| crystal | case | method | remark | E_seg at the most stable segregation site, relative to an interstitial site in bulk W (negative if bound) [eV] |
|---|---|---|---|---|
| N at a Σ = 7 (321)[-111] symmetric tilt boundary in BCC W | 0.94 nm² per solute atom | RPBE | the same calculation in r2SCAN missed its lab check | -2.14 |